Computed values

Formula, Symmetry, Functional, Occupation n_5p per Sn atom, "tin 5p band centre (filled states only, Fermi level at zero) [eV]"
BaPdSn2, R-3m, DFT-r2SCAN, 3.0, -2.54